Calculations on the etch step (*Si)2(*SiH)SiF + HF(g) → (*Si)2SiF2 + *SiH2 (HF breaking the Si-Si dimer bond) on Si(100)-(2×1), with one H on each dimer atom (1.18 nm² cell) with transition-state theory on r2SCAN+rVV10 (remark: this method missed its lab check on barriers) yield a log10 of the rate of crossing the barrier in s⁻¹ (from the gas at 1 Torr, per free site, 25 °C) of -14.4, a log10 of the rate of crossing the barrier in s⁻¹ (from the gas at 1 Torr, per free site, 250 °C) of -6.8, a log10 of the rate of crossing the barrier in s⁻¹ (from the gas at 1 Torr, per free site, 600 °C) of -2.7, a log10 of the rate constant of crossing the barrier in s⁻¹ (from the adsorbed state, 25 °C) of -10.8, a log10 of the rate constant of crossing the barrier in s⁻¹ (from the adsorbed state, 250 °C) of -0.8 and a log10 of the rate constant of crossing the barrier in s⁻¹ (from the adsorbed state, 600 °C) of 4.5.

Calculations on the reaction O-H* + SiHCl3 → O-SiHCl2* + HCl (first ligand exchange) on a-SiO2 surface, OH coverage 4.1 nm⁻² (1.45 nm² cell) with transition-state theory on ωB97M-V//r2SCAN+rVV10 (remark: r2SCAN+rVV10 missed its lab check on barriers; one patch of a glass that a learned potential made) yield a log10 of the rate of crossing the barrier in s⁻¹ (from the gas at 1 Torr, per free site, 100 °C) of -4.9, a log10 of the rate of crossing the barrier in s⁻¹ (from the gas at 1 Torr, per free site, 200 °C) of -3.8, a log10 of the rate of crossing the barrier in s⁻¹ (from the gas at 1 Torr, per free site, 300 °C) of -3.1, a log10 of the rate of crossing the barrier in s⁻¹ (from the gas at 1 Torr, per free site, 400 °C) of -2.6, a log10 of the rate constant of crossing the barrier in s⁻¹ (from the adsorbed state, 100 °C) of -2.0 and a log10 of the rate constant of crossing the barrier in s⁻¹ (from the adsorbed state, 200 °C) of 0.8.